Computed values

We ran DD-r2SCAN on the Be vacancy adjacent to a B dopant on a Be site (V_{Be}–B_{Be}) in wurtzite BeO (lowest-energy structure taken separately for each charge) (remark: not checked against measurements) and found that its relaxation volume at charge -1, Fermi level at the top of the valence band is 0.8 Å³, its relaxation volume in charge state -1 with the Fermi level at the conduction band minimum is -7.4 Å³, its biaxial strain coefficient of the formation energy ((001) plane, tensile strain positive) in charge state -1, Fermi energy at the valence-band maximum is -71 meV/%, its dE_f/dε for uniaxial stress ∥ [100] (ε > 0 in tension, q = -1, EF = E_VBM, min. over orientations) is -29 meV/% and its maximum strain derivative of the defect formation energy over orientations, uniaxial tension along [100], charge state -1, Fermi level at the VBM is -26 meV/%. We ran DD-r2SCAN on a Mg dopant on a Ge site (Mg_{Ge}) in α-quartz GeO2 (space group P3121, no. 152) (lowest-energy structure taken separately for each charge) (remark: not checked against measurements) and found that its relaxation volume at charge -1, Fermi level at the top of the valence band is 9.0 Å³ and its relaxation volume in charge state -1 with the Fermi level at the conduction band minimum is 1.4 Å³.